TaSi2 (tantalum disilicide) [P6222], vacancy-mediated migration of Ge, substitutional on the Si site, paired with V_Si by RPBE on r2SCAN geometries (remark: the same calculation in r2SCAN missed its lab check) -> activation energy of diffusion at a fixed vacancy concentration 0.67 eV
Ta2C (tantalum hemicarbide) [P-3m1], vacancy-mediated migration of Ni, substitutional on the Ta site, paired with V_Ta by PBEsol on r2SCAN geometries (remark: the same calculation in r2SCAN missed its lab check) -> activation energy of diffusion at a fixed vacancy concentration 2.43 eV
Ta2AlC [P63/mmc], Ru migration by the vacancy mechanism, on Al's site, paired with a vacancy of Al by DFT (r2SCAN) (remark: this method missed its lab check) -> activation energy of diffusion at a fixed vacancy concentration 1.03 eV
Mo2C (dimolybdenum carbide) [Pbcn], vacancy-mediated migration of Cu, on the Mo site, paired with a V_Mo, axes a < c < b by optB86b-vdW on r2SCAN geometries (remark: the same calculation in r2SCAN missed its lab check) -> activation energy of diffusion at a fixed vacancy concentration 2.49 eV